Computed values

[PBEsol] B4C3 [R-3m]: average volume per atom = 6.3 A^3/atom
[PET-OMat-S (machine-learned potential)] TaMoN2 [P63/mmc]: average volume per atom = 10.5 A^3/atom